r2SCAN+U predicts that AgMoO2F4 (P-1) has a magnetic moment per atom of 0.00 μB/atom. r²SCAN predicts that BaSr2MgSi2O8 (P-3m1) has a magnetic moment per atom of 0.00 μB/atom. r2SCAN+U+rVV10 predicts that Co4 O5 (P1̄) has a magnetic moment per atom of 0.00 μB/atom. r²SCAN predicts that YNiMn2O6 (Immm) has a magnetic moment per atom of 0.60 μB/atom. r²SCAN gives Gd1 K1 S2 (R3̄m) a magnetic moment per atom of 0.00 μB/atom. PBE gives Cr1 O6 Ta3 (P6₃/mcm) a magnetic moment per atom of 0.00 μB/atom. r²SCAN gives Pd1 Tm1 Zn1 (Pnma) (remark: 4f moments left out) a magnetic moment per atom of 0.00 μB/atom. r2SCANh predicts that LiAgCoF6 (P42nm) has a magnetic moment per atom of 0.00 μB/atom. r2SCAN+rVV10 predicts that Mg3 S2 Te1 (Imm2) has a magnetic moment per atom of 0.00 μB/atom. r²SCAN gives AgCdF5 (C2/c) a magnetic moment per atom of 0.00 μB/atom. r²SCAN gives C7 N1 (R3̄m) a magnetic moment per atom of 0.00 μB/atom. PBE gives OsBe3B (Cm) a magnetic moment per atom of 0.00 μB/atom. r²SCAN gives Ni1 Si1 Y1 (P6̄m2) a magnetic moment per atom of 0.00 μB/atom. PBE predicts that CsBi (P3121) has a magnetic moment per atom of 0.00 μB/atom. r²SCAN gives Sb1 Sn1 Zr6 (Pm3̄) a magnetic moment per atom of 0.00 μB/atom. HSE06 predicts that K1 Li1 Se1 (Pnma) has a magnetic moment per atom of 0.00 μB/atom. r²SCAN predicts that Cl2 O11 W4 (P3m1) has a magnetic moment per atom of 0.00 μB/atom. PBE predicts that Heusler ScPd₂Sn has a magnetic moment per atom of 0.00 μB/atom. r2SCAN+U predicts that Fe1 Li3 O5 Si1 (P1) has a magnetic moment per atom of 0.00 μB/atom. r2SCAN+U gives MgMn3Fe8O16 (P-4m2) a magnetic moment per atom of 0.89 μB/atom. r²SCAN gives CeMgAl4C4 (P-3m1) a magnetic moment per atom of 0.01 μB/atom. PBEsol gives Cu1 Li3 Mo2 O8 (R3̄m) a magnetic moment per atom of 0.00 μB/atom. r²SCAN predicts that Ca1 K2 Mg1 P2 (Ibam) has a magnetic moment per atom of 0.00 μB/atom. r²SCAN gives K2 Mn1 S2 (P4₂/mcm) a magnetic moment per atom of 0.00 μB/atom. PBE gives Be3Cd2Si5P10 (C2) a magnetic moment per atom of 0.00 μB/atom. r2SCAN+rVV10 predicts that K2HgTe (Fm-3m) has a magnetic moment per atom of 0.00 μB/atom. HSE06 gives fluorite CdF₂ (Fm3̄m) a magnetic moment per atom of 0.00 μB/atom. r2SCAN+rVV10 predicts that Ag1 Br1 I8 (P1) has a magnetic moment per atom of 0.00 μB/atom. r2SCAN+U predicts that Cs4 F13 Fe3 (P2/m) has a magnetic moment per atom of 0.00 μB/atom. r2SCAN+rVV10 predicts that Cl5 N1 Rb2 Tc1 (I4/mmm) has a magnetic moment per atom of 0.00 μB/atom. r2SCAN+rVV10 predicts that Br6 Mg1 Pd1 (C2) has a magnetic moment per atom of 0.00 μB/atom. r2SCAN+U+rVV10 gives Cl8 Fe1 Os1 (Immm) a magnetic moment per atom of 0.00 μB/atom.